Calculated properties

formula; symmetry; system; measured; method; remark; result
WNbSi4; No. 141; (001) surface plane, d_slab = 16.0 Å; -; r²SCAN; doubtful: it includes the strain energy of another functional's geometry; surface energy 2.24 J/m2
LiIr3; Imm2; (100) surface, 6.7 Å film; -; optB88-vdW; -; density of states within about 0.2 eV of the Fermi level 0.850 states/eV per atom
LiZr2Sb3; No. 115; -; -; SCAN; -; volume 22.6 Å³/atom
Ge3SSeTe; No. 8; (010) surface plane, d_slab = 5.9 Å; -; HSE06@PBE; -; ionization energy 4.95 eV
wurtzite-derived zinc silicon nitride; -; -; -; HSE06@PBE; -; "computed widest gap near the Fermi level 4.646 eV; computed gap between filled and empty levels 4.646 eV"
Zn2NCl; R3m; -; -; PET-OMat-S+D3(BJ) (machine-learned potential); without LO-TO splitting; top optical phonon 581 cm-1
MnCoP; Pnma; (010) surface, 3.4 Å film; -; SevenNet-l3i5 (machine-learned potential); -; surface energy 2.03 J/m2
NaNbS2; No. 194; (10-10) surface plane, d_slab = 5.9 Å; -; MACE-MPA-0 (machine-learned potential); -; surface energy 0.99 J/m2
Tl2O; -; N substituting for O in a sheet, 1 in 12; -; r²SCAN; -; "net spin moment of the cell 1 μB; largest spin moment on one atom 0.639 μB"
W2MoSi6; No. 12; (100) surface plane, d_slab = 5.9 Å; -; GGA-PBE; -; work function 4.92 eV
beta-gallium nitride; -; (110) surface plane, d_slab = 4.8 Å; -; PET-OMAD-S (machine-learned potential); -; surface energy 1.94 J/m2
zinc-blende indium phosphide; No. 216; -; band gap = 1.41 eV; HSE; -; computed band gap 1.22 eV
D023 zirconium trialuminide; -; -; -; LAK; -; density of states within about 0.4 eV of the Fermi level 0.244 states/eV per atom
Al2TaNbO8; Cm; -; -; HSE; -; computed band gap 5.23 eV
NiPt3Si4; No. 107; neutral silicon vacancy (V_Si) (next to 1 Ni and 5 Pt), 32-atom host supercell; -; GGA-PBE; -; density of states within about 0.4 eV of the Fermi level 0.204 states/eV per atom
ordered SnS1.5Te0.5; No. 156; tellurium-site antimony (Sb_Te), site fraction 1/4; -; PBE+D3(BJ); -; "lattice constant a 3.730 Å; lattice constant c 12.41 Å; mean distance from the doped site to its 3 nearest neighbours 2.845 Å; change in volume per atom 1.788 %"
ordered Cd0.5Zn0.5Te; No. 156; (11-20) surface plane, d_slab = 4.5 Å; -; PBE+D3(BJ); doubtful: it includes the strain energy of another functional's geometry; surface energy 0.32 J/m2
ordered Ge0.75Si0.25; No. 156; (11-20) surface plane, slab thickness 10.0 Å, H-passivated; -; r²SCAN; -; ionization energy 4.72 eV
Zn6Te4SSe; No. 115; -; -; GGA-PBEsol; -; volume 25.4 Å³/atom
alpha-quartz silica; -; silicon-site germanium (Ge_Si), site fraction 1/9; -; PBE+D3(BJ); doubtful: it includes the strain energy of another functional's geometry; substitution energy 3.68 eV
hafnium carbide; No. 194; (0001) surface plane, d_slab = 4.6 Å; -; GGA-PBE; -; ionization energy 3.79 eV
ordered AgBr0.75Cl0.25; No. 221; neutral chlorine vacancy (V_Cl), 32-site supercell, all Δμ = 0 relative to the elemental phases; -; PET-MAD-S 1.6+D3(BJ) (machine-learned potential); -; defect formation energy 3.04 eV
NbW2Mo2; No. 69; -; -; PW91; -; computed band gap 0.00 eV
RbCuBr3; No. 60; (010) surface plane, d_slab = 6.1 Å; -; DFT-LDA; not the ground state; "density of states within about 0.2 eV of the Fermi level 0.862 states/eV per atom; largest spin moment on one atom 0.000 μB"
LiC; No. 71; carbon-site gallium (Ga_C), site fraction 1/16; -; r²SCAN; -; "net spin moment of the cell 1 μB; largest spin moment on one atom 0.301 μB"
LaCu2Ge2; I4/mmm; (100) surface, 8.5 Å film; -; GGA-PBE; -; surface energy 1.28 J/m2
magnesium silicon nitride; No. 156; -; -; PET-OMAD-S+D3(BJ) (machine-learned potential); -; volume 10.7 Å³/atom
monoclinic zirconia; -; (001) surface plane, d_slab = 7.8 Å; ZrO2 (phase not stated): electron affinity = 2.07 eV; GGA-PBEsol; -; electron affinity 3.29 eV
rock-salt titanium nitride; -; (110) surface plane, d_slab = 4.5 Å; -; vdW-DF; doubtful: it includes the strain energy of another functional's geometry; surface energy 2.84 J/m2
In3PAsSb; Cm; (010) surface, 4.4 Å film; -; optB86b-vdW; doubtful: it includes the strain energy of another functional's geometry; surface energy 0.51 J/m2
beta-ZrSi; Cmcm; (001) surface, 13.1 Å film; -; DFT-LDA; -; density of states within about 0.2 eV of the Fermi level 0.351 states/eV per atom
ordered WSe1.5Te0.5; No. 12; 2D sheet, number of layers: 2; -; DFT-LDA; -; ionization energy 4.61 eV